Simulation summary

formula & symmetry & case & method & remark & result \\
\hline
Cs2AuCuTeSe & P1 & - & HSE & - & lattice constant a 5.526 Å; lattice constant b 5.664 Å; lattice constant c 8.605 Å; density 4.786 g/cm³; mean distance to the nearest neighbour 2.832 Å \\
As3 Ga6 N2 P1 & P1, No. 1 & - & r²SCAN & - & lattice constant a 3.714 Å; lattice constant b 6.440 Å; lattice constant c 9.758 Å \\
Ag1 In2 Sr1 & Cmcm, No. 63 & - & r²SCAN & - & lattice constant a 4.816 Å; lattice constant b 11.27 Å; lattice constant c 7.662 Å \\
Ca1 Cu1 Ge2 Pt1 & I-4m2, No. 119 & substitutional hafnium impurity at the calcium site, site fraction 1/5 & r²SCAN & - & lattice constant a 4.148 Å; lattice constant c 10.24 Å; mean distance from the doped site to its 16 nearest neighbours 3.206 Å; change in volume per atom -2.836 % \\
Ir1 La2 Pd1 & Amm2, No. 38 & - & r²SCAN & - & lattice constant a 4.444 Å; lattice constant b 3.993 Å; lattice constant c 11.09 Å; density 9.731 g/cm³; mean distance to the nearest neighbour 2.984 Å; shortest distance between two atoms 2.969 Å \\
epsilon-TiO & - & substitutional gallium impurity at the titanium site (6-fold site), site fraction 1/18 & r²SCAN & - & lattice constant a 4.975 Å; lattice constant c 2.915 Å; mean distance from the doped site to its 6 nearest neighbours 2.254 Å; change in volume per atom 1.521 % \\
Al1 As1 In3 Sb3 & Cm, No. 8 & - & GGA-PBEsol & - & lattice constant a 7.739 Å; lattice constant b 4.479 Å; lattice constant c 14.84 Å; density 5.321 g/cm³; mean distance to the nearest neighbour 2.695 Å; mean distance from Al to its 4 nearest neighbours 2.699 Å \\
Mn1 Pd6 Sc1 & P4/mmm, No. 123 & - & r²SCAN & - & lattice constant a 3.941 Å; lattice constant c 7.909 Å \\
Ba1 O6 Se2 Sr1 & R-3, No. 148 & substitutional antimony impurity at the selenium site, site fraction 1/8 & HSE & - & lattice constant a 5.879 Å; lattice constant c 18.23 Å; mean distance from the doped site to its 3 nearest neighbours 1.888 Å; change in volume per atom 0.275 % \\
ferroelectric LiNbO$_3$ & R3c, No. 161 & substitutional germanium impurity at the niobium site, site fraction 1/8 & r²SCAN & - & lattice constant a 5.111 Å; lattice constant c 13.78 Å; mean distance from the doped site to its 6 nearest neighbours 1.914 Å; change in volume per atom -1.787 % \\
Ga1 Hf6 Sb2 & P-62m, No. 189 & - & r²SCAN & - & lattice constant a 7.516 Å; lattice constant c 3.879 Å; density 12.11 g/cm³; mean distance to the nearest neighbour 2.832 Å; mean distance from Hf to its 11 nearest neighbours 3.115 Å \\
SiGe & Pmmn & - & r²SCAN & - & lattice constant a 3.909 Å; lattice constant b 6.458 Å; lattice constant c 6.771 Å \\
tetragonal SrTiO$_3$ & - & substitutional vanadium impurity at the strontium site, site fraction 1/8 & r²SCAN & - & lattice constant a 5.484 Å; lattice constant c 7.790 Å; mean distance from the doped site to its 12 nearest neighbours 2.706 Å; change in volume per atom -1.703 % \\
Hg1 Mg1 S4 Zn2 & I-42m, No. 121 & substitutional phosphorus impurity at the sulfur site, site fraction 1/16 & r²SCAN & - & lattice constant a 5.511 Å; lattice constant c 11.49 Å; mean distance from the doped site to its 4 nearest neighbours 2.407 Å; change in volume per atom 0.133 % \\
Ba4TeI4 & C2/m & - & r²SCAN & - & lattice constant a 16.11 Å; lattice constant b 4.961 Å; lattice constant c 12.16 Å; density 4.667 g/cm³; mean distance to the nearest neighbour 3.444 Å; β of the conventional cell 119.9 ° \\
beta-Ti3Au & Pm-3n & Fe substituting for Ti, 1 in 24 & r²SCAN & doubtful: the cells may be in different spin or electronic states, so their differences needn't come from the stated change & lattice constant a 5.075 Å; mean distance from the doped site to its 14 nearest neighbours 2.925 Å; change in volume per atom -0.510 % \\
Ga2 Mg2 Se3 Te2 & C2/m, No. 12 & - & rev-vdW-DF2 & - & lattice constant a 6.957 Å; lattice constant b 4.040 Å; lattice constant c 16.63 Å; density 4.834 g/cm³; mean distance to the nearest neighbour 2.632 Å; mean distance from Ga to its 4 nearest neighbours 2.552 Å \\
Ag7 Au1 & Fm-3m, No. 225 & - & r²SCAN & - & lattice constant a 8.212 Å \\
Fe1 Zn3 & I4/mmm, No. 139 & - & GGA-PBEsol & - & lattice constant a 3.642 Å; lattice constant c 15.09 Å; density 8.364 g/cm³; mean distance to the nearest neighbour 2.563 Å; mean distance from Fe to its 12 nearest neighbours 2.608 Å \\
ZnO & R3m & N substituting for O (site 3 of 4), 25% N & r²SCAN & - & lattice constant a 3.191 Å \\
C2 In1 Sb1 V4 & P-6m2, No. 187 & - & r²SCAN & - & lattice constant a 3.119 Å; lattice constant c 12.80 Å; density 7.154 g/cm³; mean distance to the nearest neighbour 2.250 Å; shortest distance between two atoms 2.045 Å \\
Al3 Cu2 & C2/m, No. 12 & - & r²SCAN & - & lattice constant a 4.669 Å; lattice constant b 13.19 Å; lattice constant c 2.796 Å; density 5.015 g/cm³; mean distance to the nearest neighbour 2.531 Å; mean distance from Cu to its 12 nearest neighbours 2.660 Å \\
alpha-Fe & - & substitutional vanadium impurity, site fraction 1/32 & r²SCAN & doubtful & lattice constant a 2.865 Å; mean distance from the doped site to its 8 nearest neighbours 2.494 Å; change in volume per atom -0.198 % \\
Al1 B3 Ga3 N7 & R3m, No. 160 & substitutional oxygen impurity at the nitrogen site (site 7 of 7), 14.3% O substitution & r²SCAN & - & lattice constant a 2.893 Å; lattice constant c 51.70 Å; mean distance from the doped site to its nearest neighbour 1.452 Å; change in volume per atom 0.331 % \\